Al4P3N (space group P-43m) was studied in DFT-PBE, where its mass density equals 2.518 g/cc, its average distance from each atom to its closest neighbor equals 2.138 Å, its a equals 5.213 Å and its average first-shell bond length around the Al site equals 2.010 Å.